DFT results

Q: What does r2SCAN+rVV10 give for ZnPt(NH₃)₄(C₂O₄)₂·4H₂O [Immm, orthorhombic]?
A: The enthalpy of formation is -0.89 eV/atom.

Task: estimate the r2SCAN+rVV10 result for C₁₆H₉ClO₄ [P1̄, triclinic].
Answer: enthalpy of formation -0.22 eV/atom

Q: What does r2SCAN give for Mg₂NiZn₃ [R3̄m, rhombohedral]?
A: The enthalpy of formation is -0.25 eV/atom.

Q: What does r2SCAN give for La₂CuN₂F₂ [I4/mmm, tetragonal]?
A: The enthalpy of formation is -2.23 eV/atom.

Task: estimate the r2SCAN result for MgZrIr₂ [P4/mmm, tetragonal].
Answer: enthalpy of formation -0.80 eV/atom

Q: What does r2SCAN+rVV10 give for C₂₁H₂₁NO [P1, triclinic]?
A: The enthalpy of formation is -0.06 eV/atom.

Q: What does r2SCAN give for Pd6Ga [R-3m]?
A: The enthalpy of formation is -0.23 eV/atom.

Task: estimate the r2SCAN+rVV10 result for palladium dioxide [Cmce, orthorhombic].
Answer: enthalpy of formation -0.47 eV/atom

Task: estimate the r2SCAN result for LaHfIr₂Zn [I4̄m2, tetragonal].
Answer: enthalpy of formation -0.76 eV/atom

Q: What does r2SCAN give for Sr₃Zn₂Al₉ [Immm, orthorhombic]?
A: The enthalpy of formation is -0.20 eV/atom.

Q: What does r2SCAN give for Sr₂Mg₆In₃ [P6̄2m, hexagonal]?
A: The enthalpy of formation is -0.23 eV/atom.

Q: What does r2SCAN give for Hf₂Pt₉Cu [P4/mmm, tetragonal]?
A: The enthalpy of formation is -0.82 eV/atom.

Task: estimate the r2SCAN result for Dy₄Zn₅Ge₆ [Cmc2₁, orthorhombic].
Answer: enthalpy of formation -0.65 eV/atom

Task: estimate the r2SCAN result for Mg₆AgGa [I4/mmm, tetragonal].
Answer: enthalpy of formation -0.07 eV/atom

Q: What does r2SCAN+rVV10 give for KSe3 [C2]?
A: The enthalpy of formation is -0.54 eV/atom.

Task: estimate the r2SCAN result for NiRhCuZn [F4̄3m, cubic].
Answer: enthalpy of formation -0.12 eV/atom

Task: estimate the r2SCAN result for Na₂Cr₂AsS₆ [C2/m, monoclinic].
Answer: enthalpy of formation -0.95 eV/atom

Q: What does r2SCAN give for yttrium diselenide [P2₁/c, monoclinic]?
A: The enthalpy of formation is -1.81 eV/atom.

Q: What does r2SCAN+rVV10 give for BaSnH₂Cl₈ [P1̄, triclinic]?
A: The enthalpy of formation is -1.44 eV/atom.

Q: What does r2SCAN give for Ba₂Ag₃P₄ [Ibam, orthorhombic]?
A: The enthalpy of formation is -0.64 eV/atom.

Q: What does r2SCAN+U+rVV10 give for MnSb₂F₁₂ [P1̄, triclinic]?
A: The enthalpy of formation is -2.59 eV/atom.

Q: What does r2SCAN give for cubic lithium zinc antimonide?
A: The enthalpy of formation is -0.45 eV/atom.

Q: What does r2SCAN+U give for CsCuAlF₆ [Pnma, orthorhombic]?
A: The enthalpy of formation is -3.10 eV/atom.

Task: estimate the r2SCAN result for V₂PdPt₅ [Pbam, orthorhombic].
Answer: enthalpy of formation -0.49 eV/atom